Simulation summary

a-InGaZnO4 at a low density of 5.53 g/cm³, Zn atom (bonded to 4 O; 3.62 Å from the defect) at interstitial H (charge -1; as a hydroxyl; nearest metals Zn at 2.5 Å, Zn at 2.5 Å, Zn at 2.7 Å, Zn at 3.2 Å and Zn at 3.6 Å) | r2SCAN (remark: such values missed their lab check; a learned potential made the glass; it may ionize in a larger cell; metals trap two of the electrons, and in HSE06 such forms are almost never as stable as charge +1; includes a lasting rearrangement of the glass) | C_Q(⁶⁷Zn): -14.2 MHz | EFG asymmetry parameter η: 0.62
amorphous In-Ga-Zn oxide (In:Ga:Zn = 2:1:1), Zn atom (neighbours O at 1.90, 1.91, 2.05 and 2.31 Å; nearest metal Ga at 3.21 Å; 3.06 Å from the defect) at an O vacancy (charge +2; the missing O was bonded to 3 In and 1 Zn; nearest metals In at 2.1 Å, In at 2.4 Å, Zn at 2.5 Å, In at 2.8 Å and Zn at 3.1 Å) | LAK on r2SCAN geometries (remark: such values missed their lab check; a learned potential made the glass; includes a lasting rearrangement of the glass) | C_Q(⁶⁷Zn): 33.0 MHz | EFG asymmetry parameter η: 0.77
amorphous oxide with a metal composition of In:Ga:Zn = 1:3:6, Zn atom (bonded to 4 O; to 5 O without the defect; 2.87 Å from the defect) at interstitial H (charge -1; as H on metal; nearest metals Zn at 1.7 Å, Zn at 1.7 Å, Zn at 2.9 Å, Ga at 3.0 Å and Zn at 3.3 Å) | r2SCAN (remark: such values missed their lab check; a learned potential made the glass; usually not the lowest form at this charge; includes a lasting rearrangement of the glass; the sign means little, as η is near 1) | C_Q(⁶⁷Zn): -21.9 MHz | EFG asymmetry parameter η: 0.98
non-crystalline In-Zn oxide of metal composition In:Zn = 1:3, Zn atom (with a share of the trapped electrons; neighbours O at 1.95, 2.04 and 2.11 Å; nearest metal Zn at 2.48 Å; 1.89 Å from the defect) at an O vacancy holding one H (charge -1; as H on metal; the missing O was bonded to 1 In and 3 Zn; nearest metals Zn at 1.9 Å, Zn at 2.0 Å, Zn at 2.1 Å, In at 2.1 Å and Zn at 3.0 Å) | HSE06 on r2SCAN geometries (remark: such values missed their lab check; a learned potential made the glass; it may ionize in a larger cell; metals trap two of the electrons, and in HSE06 such forms are almost never as stable as charge +1) | C_Q(⁶⁷Zn): 15.5 MHz | EFG asymmetry parameter η: 0.74
amorphous oxide with a metal composition of In:Ga:Zn = 2:3:1, Zn atom (bonded to 4 O; 3.04 Å from the defect) at interstitial H (charge -1; as H on metal; nearest metals Ga at 1.6 Å, In at 2.2 Å, Ga at 3.0 Å, Zn at 3.0 Å and Ga at 3.3 Å) | r2SCAN (remark: such values missed their lab check; a learned potential made the glass; usually not the lowest form at this charge; includes a lasting rearrangement of the glass) | C_Q(⁶⁷Zn): 22.8 MHz | EFG asymmetry parameter η: 0.60
amorphous oxide with a metal composition of In:Ga:Zn = 1:3:2, Zn atom (bonded to 5 O at 2.02 to 2.43 Å), defect-free, quenched sample 7 | r2SCAN with semicore states (remark: such values missed their lab check; a learned potential made the glass) | C_Q(⁶⁷Zn): -16.3 MHz
amorphous oxide with a metal composition of In:Ga:Zn = 1:1:4, Zn atom (bonded to 4 O; 2.86 Å from the defect) at an O vacancy holding one H (charge -1; as H on metal; the missing O was bonded to 4 Zn; nearest metals Zn at 1.5 Å, Zn at 1.7 Å, In at 2.1 Å, Zn at 2.7 Å and Zn at 3.3 Å) | r2SCAN (remark: such values missed their lab check; a learned potential made the glass; it may ionize in a larger cell; metals trap two of the electrons, and in HSE06 such forms are almost never as stable as charge +1; the sign means little, as η is near 1) | C_Q(⁶⁷Zn): 23.8 MHz | EFG asymmetry parameter η: 0.93
non-crystalline Ga-Zn oxide of metal composition Ga:Zn = 1:5, Zn atom (bonded to 4 O at 1.95 to 2.33 Å), defect-free, quenched sample 2 | r2SCAN (remark: such values missed their lab check; a learned potential made the glass) | C_Q(⁶⁷Zn): 31.5 MHz | EFG asymmetry parameter η: 0.47